First-principles data

Compound	Symmetry	Case	Theory	Remark	Result
ZrWAlC	P-6m2	-	PBEsol	-	mean density of states in a window of roughly ±0.4 eV centred on E$_F$ 0.506 states/eV per atom
CoFeB	Ima2, No. 46	-	r2SCAN	-	mean density of states in a window of roughly ±0.4 eV centred on E$_F$ 0.510 states/eV per atom; spin polarisation of the electronic states near the Fermi level -50.31 %; largest local spin magnetic moment μ$_{spin}$ 2.419 μB
1T-platinum diselenide	-	(0001) biaxial strain, ε$_∥$ = +1.5%	PBE	doubtful: the average over energy may be far from the value at the Fermi level itself, and can even change the other way	mean density of states in a window of roughly ±0.4 eV centred on E$_F$ 0.256 states/eV per atom
Si$_5$C$_3$Ge$_2$	R3m, No. 160	-	GFN1-xTB (tight binding)	doubtful: it relaxed to a cell whose proportions differ from the given one's by over 8%	mean density of states in a window of roughly ±0.4 eV centred on E$_F$ 0.110 states/eV per atom; shear modulus (VRH average) 68.60 GPa; aggregate Young's modulus Y (VRH) 173.8 GPa; elastic tensor component C$_{11}$ 207.9 GPa; elastic tensor component C$_{12}$ 59.74 GPa; elastic tensor component C$_{13}$ 76.25 GPa